{"formula": "Y2Pt4NiGa3 intermetallic", "sg": "C222", "case": "Cd at the Ga position (8-fold site), substituted fraction x = 1/9", "xc": "r2SCAN+SOC", "remark": "doubtful: it includes the strain energy of another functional's geometry", "substitution energy [eV]": 0.94}
{"formula": "bismuth niobium oxide (BiNbO4)", "sg": "P-1", "case": "Sc at the Nb position (site 1 of 2), substituted fraction x = 1/4", "xc": "BEEF-vdW", "remark": "doubtful: it includes the strain energy of another functional's geometry", "substitution energy [eV]": 1.73}
{"formula": "Ni6GeTe2", "sg": "I4mm", "case": "S at the Te position (8-fold site), substituted fraction x = 1/8", "xc": "r2SCAN+SOC", "remark": "doubtful: it includes the strain energy of another functional's geometry", "substitution energy [eV]": -0.37}
{"formula": "platinum bismuth telluride (Pt2Bi3Te)", "sg": "P-3", "case": "Pd at the Pt position (next to 6 Bi), substituted fraction x = 1/12", "xc": "HSE06", "substitution energy [eV]": 0.19}
{"formula": "IrGe4", "sg": "P3121", "case": "Cd substituting for Ge (site 2 of 3), 1 in 24", "xc": "GAM", "remark": "doubtful: it includes the strain energy of another functional's geometry", "substitution energy [eV]": 1.04}
{"formula": "gallium telluride (Ga2Te5)", "sg": "I4/m", "case": "Ir at the Ga position, substituted fraction x = 1/8", "xc": "r2SCAN+D3(BJ)-ATM", "remark": "doubtful: it includes the strain energy of another functional's geometry", "substitution energy [eV]": 2.04}
{"formula": "CaNi3CuB", "sg": "P6/mmm", "case": "Au substituting for Cu, 1 in 6", "xc": "HSE06", "remark": "doubtful: it includes the strain energy of another functional's geometry", "substitution energy [eV]": -0.62}
{"formula": "VIn2AlO6", "sg": "R3", "case": "Mn substituting for V, 1 in 4", "xc": "r2SCAN+rVV10", "substitution energy [eV]": 1.61}
{"formula": "WMo2Se2Te4", "sg": "P-6m2", "case": "P substituting for Te (site 2 of 2), 1 in 16", "xc": "r2SCAN", "remark": "doubtful: it includes the strain energy of another functional's geometry", "substitution energy [eV]": 0.48}
{"formula": "Ag3PSe4", "sg": "I-42m", "case": "Au substituting for Ag (site 1 of 2), 1 in 12", "xc": "r2SCAN", "substitution energy [eV]": 0.61}
{"formula": "LiB6C", "sg": "Amm2", "case": "Mg at the Li position, substituted fraction x = 1/8", "xc": "PBEsol", "substitution energy [eV]": 1.57}
{"formula": "Y2ScRh3 intermetallic", "sg": "P4/mmm", "case": "Mg at the Sc position, substituted fraction x = 1/4", "xc": "r2SCAN", "substitution energy [eV]": 0.92}
{"formula": "ordered Mg0.25Cd0.75Se0.25Te0.75", "sg": "Amm2", "case": "S at the Se position, substituted fraction x = 1/4", "xc": "AM05", "remark": "doubtful: it includes the strain energy of another functional's geometry", "substitution energy [eV]": 0.06}
{"formula": "cubic MgO2", "case": "Ir at the Mg position, substituted fraction x = 1/8", "xc": "HSE06", "remark": "doubtful: it includes the strain energy of another functional's geometry", "substitution energy [eV]": 7.63}
{"formula": "Mg2Pb2S3Se", "sg": "Pm", "case": "Br substituting for S (site 3 of 3), 1 in 12", "xc": "PBEsol", "substitution energy [eV]": 0.73}
{"formula": "ordered In0.25Ga0.5Al0.25As", "sg": "P-42m", "case": "Pb at the In position, substituted fraction x = 1/4", "xc": "PBEsol", "substitution energy [eV]": 1.42}
{"formula": "lithium lanthanum aluminum oxide (Li2LaAlO4)", "sg": "I-42m", "case": "Mg at the Li position, substituted fraction x = 1/8", "xc": "r2SCAN+D3(BJ)-ATM", "substitution energy [eV]": 2.31}
{"formula": "Sr2Ag3ZnAl4 intermetallic", "sg": "C222", "case": "Li at the Ag position (4-fold site), substituted fraction x = 1/9", "xc": "r2SCAN", "substitution energy [eV]": 0.35}
{"formula": "ordered AlP0.25As0.25Sb0.5", "sg": "Amm2", "case": "C at the P position, substituted fraction x = 1/4", "xc": "mBEEF", "remark": "doubtful: it includes the strain energy of another functional's geometry", "substitution energy [eV]": 2.77}
{"formula": "ordered Mg0.25Cd0.5Hg0.25S", "sg": "I-42m", "case": "Br at the S position, substituted fraction x = 1/16", "xc": "r2SCAN", "substitution energy [eV]": 0.71}
{"formula": "CuMoO4-III", "case": "F at the O position (next to 1 Cu and 1 Mo), substituted fraction x = 1/16", "xc": "PBEsol", "remark": "not the ground state", "substitution energy [eV]": -1.32}
{"formula": "Zr2ZnAl intermetallic", "sg": "I4/mmm", "case": "Ga at the Al position, substituted fraction x = 1/8", "xc": "TM", "remark": "doubtful: it includes the strain energy of another functional's geometry", "substitution energy [eV]": -0.44}
{"formula": "ordered Mg0.25Zn0.75S0.5Te0.5", "sg": "Pm", "case": "Se at the S position (next to 1 Mg and 3 Zn), substituted fraction x = 1/8", "xc": "HSE06", "substitution energy [eV]": 0.12}
{"formula": "strontium tantalum oxide (SrTa3O6)", "sg": "R3m", "case": "W at the Ta position, substituted fraction x = 1/15", "xc": "HSE06", "remark": "doubtful: the cell isn't fully relaxed", "substitution energy [eV]": 2.26}
{"formula": "hafnium titanium telluride (Hf2TiTe6)", "sg": "P-3m1", "case": "I at the Te position (site 1 of 3), substituted fraction x = 1/24", "xc": "MACE-MPA-0 (machine-learned potential)", "remark": "doubtful: it includes the strain energy of another functional's geometry", "substitution energy [eV]": -0.25}
{"formula": "lanthanum iridium cobalt silicide (LaIrCoSi2)", "sg": "I-4m2", "case": "Zn at the Co position, substituted fraction x = 1/5", "xc": "HSE06", "remark": "doubtful: it includes the strain energy of another functional's geometry", "substitution energy [eV]": 0.86}
{"formula": "In3AlN4", "sg": "P3m1", "case": "Pb substituting for In (site 1 of 6), 1 in 18", "xc": "PBEsol", "substitution energy [eV]": 1.86}
{"formula": "Hf3Nb4C2N5", "sg": "P1", "case": "O at the N position (site 3 of 5), substituted fraction x = 1/10", "xc": "SevenNet-0 (machine-learned potential)", "substitution energy [eV]": -1.42}
{"formula": "scandium aluminum nitride (Sc6AlN7)", "sg": "R-3", "case": "O at the N position (next to 6 Sc), substituted fraction x = 1/14", "xc": "r2SCAN", "remark": "doubtful", "substitution energy [eV]": -2.98}
{"formula": "YAg5Al7 intermetallic", "sg": "C2", "case": "Ge at the Al position (next to 6 Ag, 7 Al and 1 Y), substituted fraction x = 1/14", "xc": "PBEsol", "substitution energy [eV]": 0.21}
{"formula": "VS", "sg": "P-6m2", "case": "In substituting for V, 1 in 18", "xc": "r2SCAN", "substitution energy [eV]": 4.22}
{"formula": "In2Ga3P2Sb3", "sg": "Cm", "case": "Sn substituting for In (next to 2 P and 2 Sb), 1 in 6", "xc": "HSE06", "remark": "doubtful: it includes the strain energy of another functional's geometry", "substitution energy [eV]": 1.31}